Q: What does r²SCAN give for orthorhombic Au2 In1 La1 (space group Pmmn)?
A: The computed band gap with SOC is 0.00 eV.

Task: estimate the r²SCAN result for orthorhombic Fe1 Pt1 Rh1 V1 (space group Pmmm).
Answer: computed band gap with SOC 0.00 eV

Task: estimate the r²SCAN+rVV10 result for monoclinic Rh1 Te5 Y6 (space group C2/m).
Answer: computed band gap with SOC 0.00 eV

Q: What does r²SCAN give for V2CoPt6 (space group Fmmm)?
A: The computed band gap with SOC is 0.00 eV.

Q: What does r²SCAN give for orthorhombic Mn1 Ni3 Pt4 (space group Pmma)?
A: The computed band gap with SOC is 0.00 eV.

Task: estimate the HSE06 result for Hf3TiSi4 (space group Pm).
Answer: computed band gap with SOC 0.00 eV

Task: estimate the r²SCAN result for tetragonal Au3 Zr2 (space group P4/nmm).
Answer: computed band gap with SOC 0.00 eV

Task: estimate the r²SCAN result for monoclinic Pd4 Pt5 Rh2 (space group C2/m).
Answer: computed band gap with SOC 0.00 eV